{"formula": "slab model of the monoclinic ZrO2 (-111) surface (P21/c, free-standing, 6 cation layers)", "case": "unpassivated, 44 Å² cell containing 2 La_Zr and 1 oxygen vacancy, dopants in the first cation layer at the surface", "xc": "PBEsol on r²SCAN+rVV10 geometries", "remark": "not checked against measurements", "solution energy (taking up hexagonal La2O3 and giving off monoclinic ZrO2) [eV per La]": -0.524, "change on doping in the vacuum-level step (face near the dopants minus far face) [eV]": -1.45}
{"formula": "slab model of the orthorhombic Pca21 Hf0.5Zr0.5O2 (001) surface (free-standing, 6 cation layers)", "case": "polar axis c, Hf and Zr in alternate planes, 1×2 cell, with 2 × (OH⁻ added on the positive face and H⁺ added on the negative face), doped with 2 La for Hf and 1 O vacancy per 53 Å² cell, dopants in the outermost cation layer at the polarization's negative face", "xc": "LDA on r²SCAN+rVV10 geometries", "remark": "not checked against measurements", "solution energy (taking up hexagonal La2O3 and giving off monoclinic HfO2) [eV per La]": -0.773}
{"formula": "slab model of the orthorhombic Pca21 HfO2 (100) surface (free-standing, 6 cation layers)", "case": "polar axis c, 1×2 cell, bare, doped with 1 La for Hf and 1 interstitial H per 51 Å² cell, dopants in the middle layers", "xc": "LDA on r²SCAN+rVV10 geometries", "remark": "not checked against measurements; the doped film is only metastable", "solution energy (taking up hexagonal La2O3 and H2O and giving off monoclinic HfO2) [eV per La]": 0.297, "magnitude of the change on doping in the vacuum-level step [eV]": 0.13}